compound & symmetry & case & theory & remark & substitutional energy [eV] \\
\hline
1T-SiTe2 & P-3m1 & Ir substituting for Si, 1 in 9 & PET-MAD-S 1.6 (machine-learned potential) & doubtful: it includes the strain energy of another functional's geometry & -1.40 \\